formula	system	method	remark	segregation energy relative to the same defect in bulk TiSi2 (negative = favourable) [eV]
diffusion of the interstitial C along the coincidence interface of C54 TiSi2(001) with two sheets of graphene	matched at 1:4 surface cells, rotated by 0.1°, graphene strained by -2.8% and -3.4%, with a the shortest axis and c the longest	r²SCAN+rVV10	the same calculation in r2SCAN missed its lab check; an idealized interface; some host atoms leave their sites in the lowest form	-1.57